Calculations on a Ga atom (bonded to 4 O at 1.83 to 1.85 Å) in low-density a-InGaZnO4 (ρ = 5.53 g/cm³) (defect-free, quenched sample 3) with r2SCAN with semicore states (remark: such values missed their lab check; a learned potential made the glass) yield a quadrupole coupling C_Q of ⁷¹Ga of -8.8 MHz.
With HSEsol, we obtain for an Y atom occupying a Si lattice site (Y(Si)) in alpha-quartz silica (in its lowest form at each charge) (remark: not checked against measurements) a lowest principal value of the elastic dipole (positive if it expands the crystal) (charge -1, Fermi level at the valence band top) of -0.3 eV, a middle principal value of the elastic dipole (positive if it expands the crystal) (charge -1, Fermi level at the valence band top) of 5.3 eV and a highest principal value of the elastic dipole (positive if it expands the crystal) (charge -1, Fermi level at the valence band top) of 13.6 eV.